First-principles data

Crystal	Space group	Theory	Frequency of the most intense IR-active phonon [cm^-1]	Absolute infrared intensity of the most intense band [km/mol]	Total integrated IR intensity [km/mol]	Highest polar LO phonon frequency [cm^-1]
cesium ferrate	Pnma	r2SCAN+U and HSE06	844	611	2147	892